First-principles data

At the RPBE-D3//r²SCAN+rVV10 level, octafluorocyclobutane adsorbed on chlorinated rutile TiO2(110), with 2.6 terminal Cl and 2.6 bridging Cl per nm² (coverage 0.87 per nm², intact) (remark: not checked against measurements; depends on the slab's thickness) shows an adsorption energy (negative if bound) of -0.23 eV.
At the optB86b-vdW level, 6-layer WS$_2$ in the AbA/BcB/AbA/BcB/CaC/BcB stacking order (sites lettered from the bottom, anions in capitals) (remark: not checked against measurements) shows a spacing between the facing atomic planes of layers 1 and 2 (from the bottom) of 3.067 Å, a spacing between the facing atomic planes of layers 2 and 3 (from the bottom) of 3.066 Å, a spacing between the facing atomic planes of layers 3 and 4 (from the bottom) of 3.066 Å, a spacing between the facing atomic planes of layers 4 and 5 (from the bottom) of 3.065 Å and a spacing between the facing atomic planes of layers 5 and 6 (from the bottom) of 3.067 Å.
At the r²SCAN+rVV10 level, a gain peak (mostly the O-H stretch of OH bonded to Al) in the infrared difference spectrum (after less before, reacting groups only, field normal to the surface, 20 cm-1 line width) of the step O-H* + HfCl4 → O-HfCl3* + HCl on AlN(10-10) with 1 ML OH atop surface Al and 1 ML H atop surface N (one per site) (0.9 nm² cell) (remark: the product may have lower forms) shows a harmonic wavenumber of 3821 cm-1.
At the binary-encounter-Bethe (BEB) theory on Hartree-Fock orbitals with an ωB97M-V threshold level, gaseous Pd(OH)2 (name: dihydroxopalladium) (remark: not checked against measurements; its ionization threshold is unsure) shows a total electron-impact ionization cross section at 10 eV of 0.00202 Å².